SnSi7 [P-4m2] | HSE06@PBE | theoretical band gap 0.81 eV
InGaAsP [Cm], -2% (010) biaxial strain | WC | theoretical band gap 0.19 eV